Simulation summary

We ran PBEsol on a molybdenum substitutional (Mo$_{\mathrm{Ag}}$) in Ag (remark: this method missed its lab check) and found that its relaxation volume is 0.2 Å³, its slope of the formation energy with tensile biaxial strain in the (111) plane is -2 meV/% and its slope of the formation energy with tensile strain under uniaxial stress along [100] is 0 meV/%.

When interstitial ruthenium (Ru$_{\mathrm{i}}$) in monoclinic HfO$_{2}$ (total spin moment of 0 μB in the 0 charge state and 1 μB in the -1 charge state, with a metastable structure in the -1 charge state) is calculated with r2SCAN (remark: one charge is never the lowest (negative U)), the mass-weighted displacement ΔQ between the charge states (0/-1) is 4.48 amu^½ Å and the largest displacement of an atom between the charge states (0/-1) is 0.37 Å.

When interstitial hydrogen in a monoclinic HfO$_{2}$(001) stack between TaC(001) electrodes (located in the electrode at a distance of 3.8 Å from interface #2, areal concentration 7.5×10¹³ cm⁻²) is calculated with HSE06 (remark: one site in one model; not checked against measurements), the formation energy at the electrode's Fermi level (against H2 molecules) is 1.79 eV.

We ran r2SCAN on the F-43m SiGe host with bismuth incorporated at 3.12% of the silicon lattice positions (7.3×10²⁰ cm⁻³) (ordered alloy, neutral dopants in a periodic supercell, undoped r2SCAN lattice parameters, without SOC) (remark: not checked against measurements) and found that its spectral weight kept by the unfolded band (at the Fermi surface) is 65 %, its share of the band on Bi (at the Fermi surface) is 8.1 % and its share of the band on the replaced atom before doping (at the Fermi surface) is 1.5 %.

When Ti(cyclo[CCHCHCHCH])(CH3)2Cp adsorbed on Si-terminated TiSi(210) (axes b < c < a) is calculated with rev-vdW-DF2 (remark: this method missed its lab check), the formation energy (against Ti(s), CH4(g) and H2(g)) is 10.08 eV.

When the band of the rock of CH3 bonded to N (the 3rd highest in wavenumber of 4 such; 4 modes per cell) at the reacting site after the step N-H* + HfCp(NMe2)3 → N-Hf(C5H5)(NMe2)2* + HNMe2 on β-Si$_{3}$N$_{4}$(0001) with NH$_{2}$ and NH coverages of 6.0 and 6.0 nm⁻² (1.5 nm² surface cell) is calculated with PBEsol (remark: such values missed their lab check in r2SCAN+rVV10; the product may have lower forms), the harmonic wavenumber (intensity-weighted mean) is 1034 cm-1.

When the ionizing electron–BF$_{2}$(OH) collision producing BF$_{2}$ + OH⁺ + 2e in the gas phase is calculated with ωB97M-V//ωB97X-D3(BJ) (remark: not checked against measurements), the thermochemical threshold energy at 0 K is 19.46 eV.

When the reaction C2H5S* → C2H4 + SH* at a full inhibitor layer of ethanethiol (bound by EtSH → C2H5S* + ½ H2; 6.3 per nm²) on clean Ru(0001) surface (surface cell area 1.57 nm²) is calculated with r2SCAN+rVV10 (remark: the saddle covers only part of the step), the H-S distance at the transition state (a bond that the reaction forms) is 1.58 Å, the S-C distance at the transition state (a bond that the reaction breaks) is 3.76 Å, the C-H distance at the transition state (a bond that the reaction breaks) is 1.42 Å and the lower bound on the transition state's imaginary frequency is 935 cm-1.

When a surface Al atom (bonded to 4 O, and to Si of the adsorbate; 1.6 Å below the adsorbate-free surface's top heavy atom) beside reacted SiCl2 (turned into Cl2HOSi (with OH from the slab, on Al)) on amorphous Al$_{2}$O$_{3}$ bearing 7.2 OH groups per square nanometer (θ = 0.90 nm⁻²) is calculated with r2SCAN+rVV10 (remark: one small patch, and a learned potential made the glass; the surface is metastable, as it has a lower form; other products may be lower), the shortest bond length Al-O is 1.79 Å, the longest bond length Al-O is 1.96 Å and the bond length Al-Si (to the adsorbate) is 2.48 Å.

We ran LAK on r2SCAN geometries on an O atom (bonded to 2 In, 1 Ga and 1 Zn at 1.82 to 2.65 Å) in underdense amorphous InGaZnO$_{4}$ of density 5.24 g/cm³ (melt-quench model no. 6, without defects) (remark: such values missed their lab check; a learned potential made the glass) and found that its quadrupole coupling C_Q of ¹⁷O is -3.90 MHz.

When the gas-phase dissociative ionization e⁻ + BF3(OMe2) → BF3⁺ + Me2O + 2 e⁻ is calculated with CCSD(T)//ωB97X-D3(BJ) (remark: not checked against measurements), the thermochemical threshold energy at 0 K is 16.24 eV.

We ran rev-vdW-DF2 on the reaction Si2Cl6* → 2 SiCl3* on Si-terminated NbSi2(10-12) precovered with 3.9 CH3O per nm² (supercell area of 1.53 nm²) (remark: this method missed its lab check on clean surfaces' barriers; the surface itself rearranges; the layer rearranges into a higher form than its reference, and a lower one may exist; only an estimate, as no saddle converged) and found that its energy of the transition state relative to the gas-phase reactant is 0.04 eV.

When the gas-phase electron–NiCl(OH) collision process yielding the Ni(OH)⁺ fragment ion, a neutral Cl atom and 2 free electrons is calculated with PBE0-D3(BJ)//ωB97X-D3(BJ) (remark: not checked against measurements), the thermochemical threshold energy at 0 K is 12.56 eV.

We ran r2SCAN+rVV10//rev-vdW-DF2 on the decomposition of chemisorbed or physisorbed CH$_{3}$N(CH$_{2}$)CH$_{3}$ to surface-bound CH$_{3}$N(CH)CH$_{3}$ and H on Al/Rh-terminated RhAl(110) (remark: not checked against measurements) and found that its reaction energy (each species adsorbed separately) is 0.10 eV.

When the reaction step from RhCl(PF₃)₂* and BH₂* to Rh(PF₃)₂* and BH₂Cl* on the Rh(111) facet is calculated with rev-vdW-DF2 (remark: further bonds break past the saddle), the Rh-Cl distance in the transition state (breaking bond) is 2.63 Å, the Cl-B distance in the transition state (forming bond) is 2.30 Å, the magnitude of the transition state's imaginary frequency (rigid slab) is 105 cm-1, the net Bader charge on the adsorbate in the transition state is -0.19 e and the zero-point correction to the forward barrier is 0.01 eV.

We ran RPBE//rev-vdW-DF2 on the reaction MoO2(acac)2(g) + 9 H2(g) → Mo(s) + 5 C2H4(g) + 6 H2O(g) (acac: acetylacetonate) (remark: this method missed its lab check, putting depositions too far uphill) and found that its electronic reaction energy is -0.13 eV, its reaction free energy with each gas at 1 bar (200 °C) is -0.87 eV, its reaction free energy with each gas at 1 bar (300 °C) is -1.27 eV and its reaction free energy with each gas at 1 bar (400 °C) is -1.62 eV.

We ran r2SCAN + Boltzmann transport with a constant relaxation time on Au$_{2}$Be [I4/mmm, No. 139] (crystal structure from r2SCAN) (remark: this method missed its lab check on Hall coefficients for a constant mean free path; the mean Hall coefficient's sign depends on the scattering that is assumed) and found that its ordinary weak-field Hall coefficient at 295 K (negative if electron-like) (field along a) is -0.499 ×10⁻¹⁰ m³/C, its ordinary weak-field Hall coefficient at 295 K (negative if electron-like) (field along c) is -0.019 ×10⁻¹⁰ m³/C and its ordinary weak-field Hall coefficient at 295 K (negative if electron-like) (averaged over directions) is -0.339 ×10⁻¹⁰ m³/C.

We ran PBE0-D3(BJ) on gaseous HfCl2(OH)2 and found that its Hf-Cl distance (centre to ligand) is 2.341 Å, its Hf-O distance (centre to ligand) is 1.886 Å, its intrinsic atomic orbital charge on the central Hf is 1.46 e and its Bader charge on the central Hf is 2.60 e.

When InP [F-43m] (under a constant hydrostatic pressure of 8 GPa, in tension along [111], other stresses relaxed, stress and strain counted from the hydrostatic state) is calculated with r2SCAN, the shortest In-P distance (among the unstrained crystal's neighbours, at the highest stress) is 2.52 Å and the longest In-P distance (among the unstrained crystal's neighbours, at the highest stress) is 2.91 Å.

When an O atom (bonded to 2 In and 1 Ga at 1.85 to 2.14 Å) in amorphous phase of In-Ga-Zn-O with 2:1:1 cation stoichiometry (melt-quench model no. 3, without defects) is calculated with LAK on r2SCAN geometries (remark: such values missed their lab check; a learned potential made the glass), the quadrupole coupling C_Q of ¹⁷O is 4.04 MHz.

When gaseous As(OH)2 (name: dihydroxoarsenic) is calculated with binary-encounter-Bethe (BEB) theory on Hartree-Fock orbitals with an ωB97M-V threshold (remark: not checked against measurements), the total electron-impact ionization cross section at 50 eV is 6.40 Å², the total electron-impact ionization cross section at 70 eV is 6.90 Å², the total electron-impact ionization cross section at 100 eV is 6.85 Å², the total electron-impact ionization cross section at 200 eV is 5.61 Å², the total electron-impact ionization cross section at 500 eV is 3.38 Å² and the total electron-impact ionization cross section at 1000 eV is 2.07 Å².

We ran PBE0-D3(BJ) on the gas-phase reaction Sc(OMe)3 + NH3 → Sc(NH2)(OMe)2 + MeOH (remark: not checked against measurements; the saddle lies below the separated products; the reactants first form a complex; the barrier from the reactants' complex may be much higher) and found that its activation enthalpy at 298 K (one step, from separated reactants) is -29.1 kJ/mol and its activation entropy at 298 K and 1 bar (one step, from separated reactants) is -165 J/(mol K).

We ran r2SCAN+rVV10 on one Ar atom in amorphous Si4O5N2 (at one cell's lowest site, centred 3.21 Å from the nearest atom of the undisturbed glass, closest contact Ar to O 3.22 Å) (remark: not checked against measurements; a learned potential made the glass) and found that its solution energy (from the free gas, negative if bound) is -0.28 eV and its zero-point correction to the solution energy is 0.01 eV.

We ran PBE0-D3(BJ)//ωB97X-D3(BJ) on the gas-phase silylation RuCp2 + SiH4 → Ru(SiH3)Cp + CpH (remark: not checked against measurements) and found that its reaction enthalpy at 298 K is 322.3 kJ/mol.